Simulation summary

* CaNi₃Sb₂(100) slab (C2/m): the study of adsorption in HSE06+D4 (starting from r²SCAN's structures) CH₃ adsorption energy (HSE06+D4) 0.71 eV